| Crystal | Space group | Method | Remark | Total (electronic + ionic) dielectric constant |
|---|---|---|---|---|
| ordered CsK₀.₅Rb₀.₅AgSb | Pm | GGA-PBEsol | doubtful | 12.3 |